Computed values

1. CsHgAs3O6 [R3], -1% biaxial strain in the (0001) plane: r2SCAN hole mass (harmonic mean over directions) 0.933 m_e, energy relative to the unstrained cell 0.965 meV/atom, mean in-plane stress, positive in tension -0.548 GPa
2. ferroelectric lithium niobate, +1.5% biaxial strain in the (0001) plane, other dimensions held: SCAN hole mass (harmonic mean over directions) 2.078 m_e
3. MgPbSSe [P3m1, no. 156]: LDA hole mass (harmonic mean over directions) 0.570 m_e
4. argutite (germanium dioxide), -1% biaxial strain in the (001) plane: PBE hole mass (harmonic mean over directions) 1.232 m_e
5. InN4Sc2Y [P2/m, no. 10]: WC+SOC hole mass (harmonic mean over directions) 0.397 m_e
6. scandium aluminate (ScAlO3) [C2/c, no. 15], at 4 GPa: TPSS hole mass (harmonic mean over directions) 0.912 m_e
7. CsTlTiCl6 [P3m1]: PBEsol (remark: doubtful) hole mass (harmonic mean over directions) 1.822 m_e
8. AlGaInN3 [P6_3mc, no. 186]: PBEsol hole mass (harmonic mean over directions) 0.595 m_e, shear modulus (Hill average) 83.09 GPa, Young's modulus (Hill average) 214.1 GPa, elastic constant C11 283.7 GPa, elastic constant C12 112.8 GPa
9. HgZnPI [Pmm2], -1% biaxial strain in the (001) plane: LDA hole mass (harmonic mean over directions) 0.331 m_e, energy relative to the unstrained cell 1.300 meV/atom, mean in-plane stress, positive in tension -0.793 GPa
10. Cd3PbTe4 [R3m, no. 160]: PBE hole mass (harmonic mean over directions) 0.639 m_e
11. PbS2Sn, ultrathin sheet: PBE hole mass (harmonic mean over directions) 0.374 m_e
12. double perovskite BiCl6Cs2Cu, at 4 GPa: PBEsol hole mass (harmonic mean over directions) 0.380 m_e